According to PBE0-D3(BJ)/SMD//B3LYP-D4, Si–Si scission by HF2⁻(aq) at SiH-Si in the Si(100) cluster model (dimer backbond, H-terminated Si9 cage) (3 further explicit waters, etchant at 1 mol/L, direct path with no adduct) (remark: this method missed its lab check; a lower path may exist) has a maximum Gibbs energy rise from the reactants or any minimum to a later transition state at 25 °C of 118.0 kJ/mol and a base-10 logarithm of the per-bond Eyring rate in s⁻¹ at 25 °C and an etchant concentration of 1 mol L⁻¹ of -7.9.
At the DLPNO-CCSD(T)/CBS//B3LYP-D4 plus ωB97M-V/SMD solvation level, the cleavage of the Si–O bond by HF in water for the Si(OSiH3)F2-OSiH3 cluster model of SiO2 (1 further explicit water, etchant at 1 mol/L, associative path) (remark: this method missed its lab check) shows a maximum Gibbs energy rise from the reactants or any minimum to a later transition state at 25 °C of 58.6 kJ/mol and a base-10 logarithm of the per-bond Eyring rate in s⁻¹ at 25 °C and an etchant concentration of 1 mol L⁻¹ of 2.5.